DFT results

## CoFe4 [C2/m, No. 12]
mBEEF results
magnetic moment: 2.43 μB/atom

## AgAuEu [C2/m, No. 12]
PBEsol results
magnetic moment: 2.33 μB/atom

## W2VSe4Te2 [P3m1]
rVV10 results
magnetic moment: 0.11 μB/atom

## LaNiO2 [P4/mmm], +2.4% uniaxial strain along [001], other dimensions held
HSE06 results
magnetic moment: 0.24 μB/atom

## ordered MnSe0.5Te0.5 [Cm, No. 8]
r2SCAN results
magnetic moment: 0.00 μB/atom

## Al4CoAg5 [P4/mmm, No. 123]
BEEF-vdW results
magnetic moment: 0.14 μB/atom

## PuRb2O2Cl4 [C2/m, No. 12]
PBEsol+U results
magnetic moment: 0.22 μB/atom

## Ni5O8 [F-43m, No. 216]
MVS results
magnetic moment: 0.00 μB/atom

## CoAg4 [Ibam, No. 72]
r2SCAN results
magnetic moment: 0.38 μB/atom

## Ni4ZrSb [F-43m, No. 216], (001)-plane biaxial strain: +2.4%, cell clamped out of plane
r2SCAN results
magnetic moment: 0.18 μB/atom

## GaCo6Cu5 [Cmmm, No. 65]
PBEsol results
magnetic moment: 0.78 μB/atom

## NiPd2Sc [P4/mmm, No. 123], spins antiparallel between neighbouring (001) planes
BEEF-vdW results
magnetic moment: 0.00 μB/atom

## Sn2TiIn3O6 [C2/m, No. 12], ordered C2/m structure with 67% unlike-atom pairs
vdW-DF2 results
magnetic moment: 0.07 μB/atom

## CoV [Pm-3m, No. 221], -1.5% uniaxial strain parallel to [111]
r2SCAN+SOC results
magnetic moment: 0.98 μB/atom

## CoPdNi3 [Imm2], +2.4% uniaxial strain along [001], other dimensions held
r2SCAN results
magnetic moment: 0.89 μB/atom

## Mn2Fe3Ga4 [P-3m1], at 12 GPa
r2SCAN results
magnetic moment: 1.46 μB/atom

## Cu3Pt2Ni [P3m1]
r2SCAN results
magnetic moment: 0.17 μB/atom

## Co2PtNi [Amm2], -4.5% biaxial strain in the (100) plane
SOGGA results
magnetic moment: 1.12 μB/atom

## Ni12Pt2MoCr [Cmmm, No. 65], sheared by +1.5% between the [001] and [010] axes
r2SCAN results
remark: doubtful: the run may have ended in a false, metastable or unconverged electronic or spin state
magnetic moment: 0.41 μB/atom

## Mg4MnSe4Te [I-4]
r2SCAN+rVV10 results
magnetic moment: 0.50 μB/atom

## VCsSe2 [C2/c, No. 15], FM state
mBEEF results
magnetic moment: 0.50 μB/atom

## FePtPdMn [I-4m2]
r2SCAN results
magnetic moment: 0.14 μB/atom

## LaMnSbO6 [P312], +2% biaxial strain in the (0001) plane
AM05 results
magnetic moment: 0.33 μB/atom

## AuCo5 [Cmmm, No. 65], same cell size and shape as Pd5Au
r2SCAN results
magnetic moment: 1.65 μB/atom

## CrVTi3N5 [R3m, No. 160], (0001)-plane biaxial strain: +2%
WC results
magnetic moment: 0.20 μB/atom

## L21 AlFeCo2, (110)-plane biaxial strain: +2.4%, cell clamped out of plane
PBEsol results
magnetic moment: 1.24 μB/atom
lab value: unstrained AlFeCo2 (Heusler, Fm-3m): saturation moment per atom 1.24 μB

## Ir2CoFe13 [P4/mmm, No. 123]
r2SCAN results
magnetic moment: 2.44 μB/atom

## Hg3MnSe4 [P-43m, No. 215], (111)-plane biaxial strain: +1%, cell clamped out of plane
HSE06 results
magnetic moment: 0.62 μB/atom

## PtV2SnS8 [P2/m]
optB86b-vdW results
magnetic moment: 0.15 μB/atom

## MoCs2I6 [P-3m1, No. 164], same cell size and shape as Cs2UI6
PBEsol+U results
magnetic moment: 0.22 μB/atom

## Ni9CoFe2 [P4/mmm, No. 123]
r2SCAN results
magnetic moment: 1.22 μB/atom

## Pt2CoPd [P4/mmm, No. 123]
PBEsol results
magnetic moment: 0.73 μB/atom